Computed values

* quartz (SiO2) in P3221, Sn–Mg complex (Sn(Si)–Mg(Si)), charge -1, spin 1/2, about C1 symmetry, nucleus: Si with 4 O at 1.61 to 1.62 Å, 5.42 Å from the atom with the most spin: HSE (remark: HSE06, which gave the structure, may spread the hole too far; the isotropic part lacks core polarization) ²⁹Si isotropic hyperfine coupling constant 0.79 MHz, b(²⁹Si) (A∥ = a + 2b) -0.20 MHz
* a-InGaO (In:Ga = 3:1), O atom (bonded to 2 In and 1 Ga; 3.58 Å from the defect) at interstitial H (charge -1; as H on metal; nearest metals In at 1.8 Å, In at 2.0 Å, Ga at 2.9 Å, In at 3.1 Å and In at 3.3 Å): r²SCAN (remark: such values missed their lab check; a learned potential made the glass; usually not the lowest form at this charge) electric quadrupole coupling constant C_Q of the O-17 nucleus 5.28 MHz, η (EFG) 0.64
* hydroxylated α-Al2O3(0001) slab carrying 15.3 bridging OH groups per square nanometer of surface, Sb atom (in Cl2Sb; bonded to 2 Cl, and to O of the surface) of the adsorbed product of the step O-H* + SbCl3 → O-SbCl2* + HCl, surface coverage 0.73 nm⁻²: PBEsol ΔSCF on r2SCAN+rVV10 geometries (remark: its lab check passed, but had no case like this; its calibration, in a metal, may not carry over; the product may have lower forms; less sure, as electrons probably drifted into a level that the hole pulls down) Sb 3d5/2 binding energy (referenced to the vacuum level of the adsorbate-free surface, calibrated to one measured line) 534.44 eV
* dimerized Si(100)-(2×1) slab with one Si–OH and one Si–H bond per dimer (all Si–OH on the same side of the row), band of the Hf-Cl stretch of Cl bonded to Hf (3 modes per cell) at the reacting site before the step O-H* + O-HfCl3* → (O)2HfCl2* + HCl (earlier: HfCl4 binds at O-H and loses Cl as HCl), 1.2 nm² supercell: r2SCAN+rVV10 average bond length for the stretching mode 2.347 Å, Cartesian interatomic force constant along the bond 12.9 eV/Å²